Calculated properties

At the r2SCAN level, the (001) surface of FeTh3I3 (P21/m) (remark: on (001), next to Th) shows an Ea(H2(g) dissociative adsorption, r2SCAN) of 0.143 eV, a dissociative chemisorption energy of H2 with fragments on neighbouring sites at the r²SCAN level of -0.77 eV and an ETS for H2 dissociation in r2SCAN of 0.14 eV.
According to r2SCAN, the (010) surface of Tl4GeS4 (Cc) (remark: on (010), next to S and Tl) has an Ea(H2(g) dissociative adsorption, r2SCAN) of 1.262 eV, a dissociative chemisorption energy of H2 with fragments on neighbouring sites at the r²SCAN level of 1.23 eV and an ETS for H2 dissociation in r2SCAN of 1.26 eV.
At the r2SCAN level, the (110) surface of Ca2TiO4 (P4122) (remark: on (110), next to Ca and O) shows an Ea(H2(g) dissociative adsorption, r2SCAN) of 0.042 eV, a r²SCAN barrier height ΔE‡ for dissociating adsorbed H2 of 0.19 eV, an ETS for H2 dissociation in r2SCAN of 0.04 eV and a dissociative chemisorption energy of H2 with fragments on neighbouring sites at the r²SCAN level of -0.21 eV.
According to r2SCAN, the (1 3 0) surface plane of orthorhombic MgPd2Si (No. 63) (remark: on (130), next to Pd) has an Ea(H2(g) dissociative adsorption, r2SCAN) of 0.42 eV and an ETS for H2 dissociation in r2SCAN of 0.42 eV.
According to r2SCAN, the (10-10) surface of delta-AuSn (P63/mmc) (remark: on (10−10), next to Au and Sn) has an Ea(H2(g) dissociative adsorption, r2SCAN) of 1.127 eV, a dissociative chemisorption energy of H2 with fragments on neighbouring sites at the r²SCAN level of 0.58 eV and an ETS for H2 dissociation in r2SCAN of 1.13 eV.
At the r2SCAN level, the (11-20) surface of CdAlSbTe (R3m) (remark: on (11−20), next to Al and Sb) shows an Ea(H2(g) dissociative adsorption, r2SCAN) of 0.989 eV, a dissociative chemisorption energy of H2 with fragments on neighbouring sites at the r²SCAN level of 0.23 eV and an ETS for H2 dissociation in r2SCAN of 0.99 eV.
According to r2SCAN, the (1 1 -1) surface plane of monoclinic CuSn2Sb3 (No. 9) (remark: on the Sb side of (11−1), next to Sb and Sn) has an Ea(H2(g) dissociative adsorption, r2SCAN) of 0.64 eV, a dissociative chemisorption energy of H2 with fragments on neighbouring sites at the r²SCAN level of -0.08 eV and an ETS for H2 dissociation in r2SCAN of 0.64 eV.
At the r2SCAN level, the (1 1 2) surface plane of tetragonal Sr5Ge3 (No. 140) (remark: on (112), with the saddle 0.13 eV below the gas) shows an Ea(H2(g) dissociative adsorption, r2SCAN) of 0 eV.
At the r2SCAN level, the (1 0 0) surface plane of cubic Ce3PI3 (No. 214) (remark: on (100), next to Ce) shows an Ea(H2(g) dissociative adsorption, r2SCAN) of 0.307 eV, a r²SCAN barrier height ΔE‡ for dissociating adsorbed H2 of 0.43 eV, an ETS for H2 dissociation in r2SCAN of 0.31 eV and a dissociative chemisorption energy of H2 with fragments on neighbouring sites at the r²SCAN level of -0.23 eV.
At the r2SCAN level, the (110) surface of Ag3VO4 (I-42m) (remark: on (110), with the saddle 0.06 eV below the gas) shows an Ea(H2(g) dissociative adsorption, r2SCAN) of 0 eV.
At the r2SCAN level, the (1 1 1) surface plane of cubic YRh3C (No. 221) (remark: on (111), nearest to Rh) shows an Ea(H2(g) dissociative adsorption, r2SCAN) of 0.02 eV.
At the r2SCAN level, the (010) surface of CuBeGaSe3 (Cc) (remark: on (010), nearest to Ga and Se) shows an Ea(H2(g) dissociative adsorption, r2SCAN) of 1.081 eV, an ETS for H2 dissociation in r2SCAN of 1.08 eV and a dissociative chemisorption energy of H2 with fragments on neighbouring sites at the r²SCAN level of 0.23 eV.